First-principles data

Calculations on a perovskite cell of 8 BaTiO3 units with co-substitution of 1 Ba by La and 1 Ti by Al (single stress-free SQS, space group R3m, pseudocubic axes a ≤ b ≤ c, single-domain response at 0 K and constant strain) with r2SCAN+rVV10 with PBEsol's Born charges and ε∞ (remark: this method missed its lab check; seems to include a switch that may be irreversible; the cell is polar, so this may be a frozen ferroelectric's response) yield a large-signal ε_r (E ∥ c, ±1 MV/cm) of 217, a P(1 MV/cm) − P(0) along c in the stiffer sense of 6.02 μC cm⁻², an energy storage density at 1 MV/cm in the stiffer direction along the c axis of 2.79 J/cm³, a field-induced polarization at 1 MV/cm along c (softer field polarity) of 32.30 μC cm⁻² and a c-axis energy storage density (ESD) at 1 MV/cm for the softer polarity of 5.50 J/cm³.

With r2SCAN+rVV10, we obtain for the reaction O-V(NMe2)3* → O-VH(NMe2)2* + MeN=CH2 (β-hydride elimination; following O-H* + V(NMe2)4 → O-V(NMe2)3* + HNMe2; the grafted V is bonded to one O of the surface) on SiO2(101) surface (α-cristobalite) bearing 4.9 OH/nm² as single silanols (slab model with a 1.63 nm² lateral cell) (remark: the reference surface isn't in its lowest form) a ZPE correction to the activation barrier, measured from the start of the path of -0.12 eV.

Calculations on Ga2O3 [R-3c] (corundum-type structure, in shear on (0001) along [-1100], other stresses relaxed) with r²SCAN (remark: past the first instability in r2SCAN) yield a ΔV/V_0 at shear strain γ = 17.5% of 2.8 %, a ΔV/V_0 at shear strain γ = 21% of 4.2 %, a ΔV/V_0 at shear strain γ = 22.8% of 5.1 % and a ΔV/V_0 at shear strain γ = 24.5% of 6.0 %.

With r2SCAN with semicore states, we obtain for an O atom (bonded to 1 Ga and 3 Zn at 1.85 to 2.10 Å) (the 2nd highest in coupling of 3 such) in a-GaZnO (Ga:Zn = 1:2) (quenched sample no. 7, free of defects) (remark: such values missed their lab check; a learned potential made the glass; the sign means little, as η is near 1) a ¹⁷O quadrupolar coupling constant C_Q of -2.06 MHz.

With LAK on r2SCAN geometries, we obtain for heavily Be-doped 4H-SiC (P6_3mc) with 2.78% substitution on the C sublattice (1.3×10²¹ cm⁻³) (r2SCAN cell dimensions of the dopant-free crystal, periodic neutral dopants, k site 4-fold coordinated by Si, local point group 3m, spin-orbit effects excluded) (remark: not checked against measurements; another form is close in energy, and other methods may prefer it; one dopant per cell can't show mixed charge states) a host-band free-carrier density normalised to the dopant density of 0.00.

With r2SCAN+rVV10, we obtain for a gain peak (mostly the symmetric N-H stretch of NH2 bonded to Si) in the infrared difference spectrum (after less before, reacting groups only, field normal to the surface, 20 cm-1 line width) of the step N-H* + HfCl4 → N-HfCl3* + HCl on (2×1)-reconstructed Si(100) surface with each dimer capped by one NH2 and one H and all NH2 on the same side of the row (computational cell 1.2 nm² in area) (remark: not checked against measurements; the product may have lower forms) an IR intensity gained per cell (single-line equivalent at equal height) of 2.4 km/mol.

With DD-r2SCAN, we obtain for the (C(Si) + v(Si)) complex in 4H-silicon carbide (one Si(h) and one Si(k) site, total magnetic moment 0 μB in charge state 0 and 1 μB in charge state -1, metastable configuration for charge -1) (remark: the spin is unsure; may be a broken-symmetry spin state; other motions may carry the capture; such barriers missed their lab check, and real ones can be far lower) a Marcus barrier for electron capture in charge state 0 of 1.38 eV.

Calculations on an O atom (bonded to 3 Ga; 3.63 Å from the defect) at an O vacancy holding one H (charge -1; as H on metal; the missing O was bonded to 1 In, 1 Ga and 2 Zn; nearest metals Zn at 1.6 Å, Zn at 1.8 Å, Ga at 2.2 Å, In at 2.3 Å and Zn at 2.6 Å) in a-InGaZnO (In:Ga:Zn = 1:3:6) with LAK on r2SCAN geometries (remark: such values missed their lab check; a learned potential made the glass; it may ionize in a larger cell; metals trap two of the electrons, and in HSE06 such forms are almost never as stable as charge +1) yield a ¹⁷O quadrupolar coupling constant C_Q of 4.49 MHz.

Calculations on self-trapped holes (a peroxide at charge +2) in amorphous Ga-Zn oxide (Ga:Zn = 2:1) (mean over sites at the VBM, electron chemical potential at the CBM, referenced to the defect-free host film) with HISS (remark: a learned potential made the glass; not checked against measurements, and a related check on crystals missed) yield a charged-state formation energy (q = +2) of 5.79 eV.

With r2SCAN+rVV10, we obtain for the etch step *RuF3 + *F → RuF4(g) (the Ru is an adatom, and takes F from the terrace) on RuAl(110) with 9.0 F per nm² on its terrace (1.00 nm² cell) (remark: not checked against measurements; a structure isn't fully relaxed; includes a rearrangement of the surface; its electronic state is in doubt; other bonds change too; r2SCAN+rVV10's magnetism here may be an artefact; the open-shell product is less sure; the saddle may be that of another motion) an E_a,overall (largest rise from any state to a later one, incl. desorption) of 5.88 eV.

With HSE06 (partly with r2SCAN force constants) + T-matrix and Boltzmann transport, we obtain for a Co(i) center in α-aluminium oxide (defect charge +1, spin moment 2 μ_B, concentration 1·10²⁰ cm⁻³, neglecting scattering by free electrons and holes) (remark: the same calculation in r2SCAN missed its lab check on dopants that give free carriers; the defect's scattering is probably a little low; leaves out scattering by the defect's spin or reorientation) an average phonon-defect scattering rate at 2 THz due to force-constant changes only of 0.72 ns⁻¹, an average phonon-defect scattering rate at 3 THz due to force-constant changes only of 4.0 ns⁻¹, an average phonon-defect scattering rate at 4 THz due to force-constant changes only of 14 ns⁻¹, an average phonon-defect scattering rate at 6 THz due to force-constant changes only of 72 ns⁻¹, an average phonon-defect scattering rate at 8 THz due to force-constant changes only of 150 ns⁻¹ and an average phonon-defect scattering rate at 12 THz due to force-constant changes only of 160 ns⁻¹.

With PBEsol, we obtain for Hf0.5Zr0.5O2 in the polar orthorhombic (Pca2₁) phase with anion-site N (3.12%) and compensating vacancies on 1.56% of the O sites ((111) film, equibiaxial strain 0%, one SQS realization, cell contents Hf16Zr16O61N2) (remark: not checked against measurements) a cell length a of 5.247 angstrom, a unit-cell edge b of 5.037 angstrom and a lattice constant c of 5.073 angstrom.

With HSE06, we obtain for a Co(Ge) center in hexagonal germanium oxide (remark: this charge state isn't settled) a minimum Co–O interatomic distance in charge state -2 of 1.93 angstrom and a distance of the Co atom from the lattice site, charge -2 of 0.11 angstrom.

Calculations on an O atom (of a hydroxyl; neighbours In at 2.14 Å (which has 5 O), In at 2.18 Å (6 O), In at 2.59 Å (6 O); H at 1.003 Å; 1.0 Å from the defect) at interstitial H (charge -1; as a hydroxyl; nearest metals In at 2.6 Å, In at 2.6 Å, In at 2.6 Å, Ga at 2.7 Å and Zn at 2.9 Å) in a-InGaZnO (In:Ga:Zn = 5:1:6) with r2SCAN ΔSCF (remark: a learned potential made the glass; it may ionize in a larger cell; metals trap two of the electrons, and in HSE06 such forms are almost never as stable as charge +1; includes a lasting rearrangement of the glass; without the cell's charged background, about 0.2 eV higher per unit of positive charge) yield an O 1s XPS binding energy shift vs. the mean over O atoms in the defect-free film of 1.18 eV.

Calculations on a Ga atom (bonded to 5 O at 1.89 to 2.07 Å) in a-InGaZnO (In:Ga:Zn = 2:3:1) (quenched sample no. 7, free of defects) with r2SCAN with semicore states (remark: such values missed their lab check; a learned potential made the glass) yield a gallium-71 quadrupolar coupling C_Q of -22.4 MHz.

With optB86b-vdW on r2SCAN geometries, we obtain for W diffusion by exchange with a vacancy in cubic nickel disilicide [Fm-3m] (substitutional on the Ni site, paired with V_Ni) (remark: not checked against measurements; activation energies built on it missed their lab check) a barrier to long-range 3D migration of 3.14 eV and a peak energy of the highest impurity–vacancy exchange step, measured from the most strongly bound impurity–vacancy pair of 3.14 eV.